DFT results

the dissociation of adsorbed Ta(CH3O)(NH2) to adsorbed Ta(NH2) and CH3O on N-terminated ε-TaN(10-11) was studied in rev-vdW-DF2, where its Ta–O distance in the transition state, breaking bond equals 3.10 Å, its rigid-slab imaginary frequency at the first-order saddle point, given as a positive number equals 134 1/cm, its total net Bader charge of the adsorbed species in the TS geometry equals -0.50 e and its ZPVE correction to the forward barrier height equals -0.03 eV.